Simulation summary

| formula | space group | theory | logarithmic derivative of the magnetic moment with respect to volume | bulk modulus under hydrostatic loading [GPa] |
|---|---|---|---|---|
| Mg7Mn | P-6m2, no. 187 | r2SCAN | 0.29 | 42.1 |
| BiMnSe3 | P21/m | r2SCAN+rVV10 | 0.34 | 42.3 |